Computed values

According to r²SCAN, F substituting for O in Zr6NO (P-31c) (1 in 4) has a density of states within about 0.4 eV of the Fermi level of 0.622 states/eV per atom.

According to r²SCAN+rVV10, a neutral vacant I site (4-fold site) in I3Li2Tl (P-4m2) (pure-element reservoirs, 48-atom supercell) has a defect formation energy of 4.36 eV.

At the optPBE-vdW level, BeHg4MgS6 (Cm) shows an energy of formation of -0.56 eV per atom.

At the HSE06 level, an Au-on-Ir substitution in D019 Ir3Mo (sublattice concentration 1/18) shows a density of states within about 0.4 eV of the Fermi level of 0.503 states/eV per atom.

At the HSE06 level, a Na-on-Fe substitution in L12 Fe3Pt (Pm-3m) (sublattice concentration 1/24) (remark: doubtful: the cells may differ in a second way, such as a distortion that only some of them made, so their differences needn't come from the stated change) shows a density of states within about 0.4 eV of the Fermi level of 0.351 states/eV per atom, a spin polarisation near the Fermi level of -51.16 %, a net spin moment of the cell of 74.74 μB and a largest spin moment on one atom of 3.460 μB.

According to PBEsol, Bi substituting for Ti in a sheet of TiS2 (1 in 12) has a work function of 6.10 eV.

At the r²SCAN level, Au substituting for Ru (next to 3 La and 6 Mg) in MgLaRu (P31m) (1 in 9) shows a lattice constant a of 7.386 Å, a lattice constant c of 4.252 Å, a mean distance from the doped site to its 9 nearest neighbours of 2.925 Å and a change in volume per atom of 1.462 %.

At the optB88-vdW level, a two-dimensional structure of Ca2I6Mn (R-3) (2-layer) shows a largest spin moment on one atom of 4.588 μB.

At the PBEsol level, the hafnium germanate (100) surface (P-42_1m) (9.2 Å thin film) shows a calculated band gap of 2.67 eV.

According to r²SCAN, Ba3Lu2O6 (I4/mmm) has an energy of formation of -3.28 eV per atom.

At the r²SCAN level, the Pd2Se3 (0001) surface (R-3c) (5.5 Å thin film) shows a mean distance to the nearest neighbour of 2.424 Å, a distance between the film's outermost nuclei of 2.998 Å and a shortest distance between two atoms of 2.394 Å.

At the HSE06 level, InNi2Sn3 (Pn-3m) shows a calculated band gap of 0.00 eV.

At the vdW-DF-cx level, the (110) surface of Sc4AsSe4 (I4/m) (18.0 Å film) shows a surface energy of 1.13 J/m².

At the MACE-MPA-0 (machine-learned potential) level, SrMgIrO6 (P312) shows a volume of 14.5 Å³ per atom.

According to PBEsol, NbO5V (P-1) has a hole mass (harmonic mean over directions) of 2.741 m_e and an energy of mixing from Nb2O5 and V2O5 in the C2/c structure of 10.92 meV/atom.

At the N12 level, the (110) surface of NbW2Mo4 (I4mm) (11.1 Å film) (remark: doubtful) shows a density of states within about 0.2 eV of the Fermi level of 0.753 states/eV per atom.

At the HSE06 level, the HNa2PZn (010) surface (P2_1/m) (9.9 Å thin film) shows a calculated band gap of 2.46 eV.

At the EAM (force field) level, TiFeCuAl (F-43m) (remark: without LO-TO splitting) shows a top optical phonon of 252 cm⁻¹.

According to HSE06, the (010) surface of Sc2Zr2O7 (C2/m) (4.4 Å film) has a surface energy of 1.18 J/m².

According to HSE06, the Co3Fe2Ge (10-10) surface (P-3m1) (6.9 Å thin film) has a calculated band gap of 0.00 eV.

At the r²SCAN+SOC level, a neutral Au interstitial in AgAu2Nb (Cm) (pure-element reservoirs, 36-atom supercell) (remark: doubtful: it includes the strain energy of another functional's geometry) shows a defect formation energy of 3.51 eV.

According to PBEsol, the MoW6 (001) surface (I4/mmm) (11.0 Å thin film) has a calculated band gap of 0.00 eV.

According to r²SCAN, the AsRhTe (010) surface (Pca2_1) (12.3 Å thin film) has an ionization potential of 5.06 eV.

At the r²SCAN level, La3NOS2 (C2/m) (remark: doubtful) shows a hole mass (harmonic mean over directions) of 3.156 m_e.

At the r²SCAN level, distrontium silicate (Fddd) shows a mean electron mass of 0.43 electron masses.

At the r²SCAN level, the (10-10) surface of Hf2ZnC (P63/mmc) (11.2 Å film) shows a surface energy of 2.19 J/m².

According to HSE06, a Zn-on-As substitution (9-fold site) in As4CaPd6 (P-6m2) (sublattice concentration 1/12) (remark: doubtful: it includes the strain energy of another functional's geometry) has a substitution energy of -0.75 eV.

According to BEEF-vdW, the GeMnSc (001) surface (P4/nmm) (13.4 Å thin film) (remark: doubtful: it includes the strain energy of another functional's geometry) has a surface energy of 0.98 J/m².

At the r²SCAN level, ZrTaW2C4 (P-1) shows a calculated band gap of 0.00 eV.

At the HSE06 level, the CrB-type strontium monogermanide (001) surface (6.2 Å thin film) shows a density of states within about 0.2 eV of the Fermi level of 1.021 states/eV per atom.

According to HSE06, an Au-on-Ir substitution in IrLaSr (P2_1/m) (sublattice concentration 1/8) has a substitution energy of -0.37 eV.

At the PBEsol level, HgPbSn4TeSSe4 (Cmmm) (remark: doubtful: the cell and its end members may not have kept one structure) shows an energy of mixing from Pb2Sn4TeSSe4 and Hg2Sn4TeSSe4 in the Cmmm structure of 0.414 meV/atom.